crystal, system, functional, remark, lower bound on log10(r_uptake on Cu(111) / r_uptake on AlN) at 150 °C, lower bound on log10(r_uptake on Cu(111) / r_uptake on AlN) at 250 °C, lower bound on log10(r_uptake on Cu(111) / r_uptake on AlN) at 350 °C, "upper bound of log_10(r_Cu(111)/r_AlN), r = uptake rate, at 150 °C", "upper bound of log_10(r_Cu(111)/r_AlN), r = uptake rate, at 250 °C", "upper bound of log_10(r_Cu(111)/r_AlN), r = uptake rate, at 350 °C"
adsorbate-free Cu(111) paired with AlN(0001) bearing one NH2 or NH3 on each surface Al atom in a 3:1 ratio, "initial uptake of HfCl4 after the inhibitor acetylacetone (enol) (100 Pa; a full layer wherever it stays), precursor pressure at the surface 10 Pa", transition-state theory on optB88-vdW//r2SCAN+rVV10 (no better than guessing on published processes), "r2SCAN+rVV10 missed its lab check on sticking probabilities; first steps on ideal surfaces, not a film's selectivity; the limits are for a further step that takes 1 s or no time; this approach missed its lab check on selectivity; uptake on Cu(111) may be too high", -8.0, -9.3, -9.6, 0.0, 0.3, 0.9